Computed values

Sc₂GeSe (space group R3̄m) / DFT-HSE06 (remark: without scattering by electrons; metallic, and in good metals electrons carry most of the heat; the lattice part leaves out scattering by electrons, so may be too high) / electronic part of the thermal conductivity (WF law, r2SCAN, 300 K): 29.00 W/mK / κ_ph(300 K) along a from HSE06 Boltzmann transport calculations: 12.86 W/mK / b-axis lattice thermal conductivity at 300 K (HSE06, phonon BTE): 12.86 W/mK / HSE06 κ_ph(300 K) along the crystallographic c axis from the Peierls–Boltzmann equation: 12.11 W/mK / average lattice thermal conductivity without isotope scattering at 300 K from the Boltzmann transport equation using HSE06: 13.63 W/mK / κ_L along the highest-κ_L direction (BTE, HSE06, 300 K): 12.86 W/mK